* CrTiSbO6 (Cmm2): r2SCAN+U formation energy -2.42 eV per atom
* FeSi23O47F (P1): r2SCAN formation energy -2.96 eV per atom